Calculated properties

Crystal, Space group, Case, Theory, Formation energy E_f [eV]
ZrSnTe₄, Cmc2₁, "neutral Sn vacancy defect (VSn), Sn-rich", r2SCAN meta-GGA, 1.50
Ca₃Ga₂O₆, I4/mmm, "neutral O vacancy defect (VO), O-rich", r2SCAN meta-GGA, 4.59
BiCuTe₂, Pnma, "neutral Bi vacancy defect (VBi), Bi-rich", r²SCAN+rVV10, 1.27
AuHgZn2As2Br2, Pmma, "neutral Br vacancy, Br-rich", r2SCAN meta-GGA, 1.52
Zn₃Se₂S, Cc, "neutral Se vacancy defect (VSe), Se-rich", r2SCAN meta-GGA, 3.85
Tm₅Te₈, C2/m, "neutral Te vacancy defect (VTe), Te-rich", r²SCAN+rVV10, 1.17
Ni₅O₆, C2/m, "neutral O vacancy defect (VO), O-rich", r²SCAN+U, 2.59
perovskite CaHfO₃, -, "neutral O vacancy defect (VO), O-rich", r2SCAN meta-GGA, 7.21